Compound  Symmetry  System  Method  Remark  Result
SrCaSF$_{2}$  I4mm, No. 107  1/1 superlattice  M05-2X  -  calculated band gap 7.1 eV
cubic manganese hexafluorozirconate  Fm-3m, No. 225  under biaxial strain of +1% in the (001) plane, other dimensions fixed  PBEsol+U  -  net magnetic moment 0.6 μB per atom
Sr$_{2}$Ca$_{2}$Zn$_{2}$Bi$_{3}$As  Cm, No. 8  -  r²SCAN  -  mean distance from As to its 2 nearest neighbours 2.657 Å; mean distance from Bi to its 2 nearest neighbours 2.823 Å
zinc hafnium nitride (ZnHfN$_{2}$)  I-42d, No. 122  -  HSE  doubtful: it includes the strain energy of another functional's geometry  formation energy -1.0 eV per atom
ordered LiMg$_{0.5}$Cd$_{0.5}$N  R3m, No. 160  -  CAM-B3LYP  -  calculated band gap 4.5 eV
Ti3N  R-3c  -  SevenNet-0 (machine-learned potential)  -  elastic constant C44 43.73 GPa; Poisson's ratio (Hill average) 0.347; longitudinal speed of sound in a polycrystal 6.491 km/s; transverse speed of sound in a polycrystal 3.143 km/s; elastic Debye temperature 437.9 K
HgMg3Se3Te  P3m1  -1.2% biaxial strain in the (11-20) plane  PBEsol+D3  -  volume 27 Å³ per atom
tetragonal zircon BVO  -  under biaxial strain of +1.5% in the (001) plane  PET-OMAD-S (machine-learned potential)  -  energy relative to the unstrained cell 3.515 meV/atom; mean in-plane stress, positive in tension 2.528 GPa
zirconium tungstate  P-3m1, No. 164  -  HSE06+D3  doubtful: two programs disagree under rVV10  lattice constant a 5.882 Å; lattice constant c 6.184 Å
potassium thallium iodide (KTlI$_{2}$)  R3m, No. 160  [11-20] axis strained uniaxially by +1.5%  SG4  -  calculated smallest direct gap 2.753 eV
Rh$_{4}$Zn$_{3}$Al intermetallic  I4/mmm, No. 139  -  SevenNet-l3i5 (machine-learned potential)  -  shear modulus (Hill average) 53.97 GPa; Young's modulus (Hill average) 147.5 GPa; elastic constant C11 281.7 GPa; elastic constant C12 112.8 GPa; elastic constant C13 162.3 GPa; elastic constant C33 220.7 GPa
HfZrS3Se  Pm  +1% uniaxial strain along [001]  rVV10  -  lowest optical phonon at the zone centre (negative if imaginary) 57.59 cm⁻¹
cesium molybdenum fluoride (Cs$_{2}$MoF$_{5}$)  P4/mmm, No. 123  under biaxial strain of -1.5% in the (001) plane  PET-OMat-S (machine-learned potential)  not the ground state; without LO-TO splitting  highest zone-center phonon frequency 490 cm⁻¹
ordered Mg$_{0.5}$Cd$_{0.5}$S$_{0.25}$Se$_{0.5}$Te$_{0.25}$  Amm2, No. 38  -  GGA-PBEsol  -  density 4.425 g/cm³; mean distance to the nearest neighbour 2.560 Å; lattice constant a 4.280 Å; lattice constant b 8.591 Å; lattice constant c 12.06 Å; mean distance from the Mg site to its 4 nearest neighbours 2.600 Å
ilmenite-type zinc metasilicate  -  [1-100] axis strained uniaxially by -1.5%  r²SCANh  -  calculated band gap 5.7 eV
Mo3N  R-3c  -  HSE  -  formation energy -0.1 eV per atom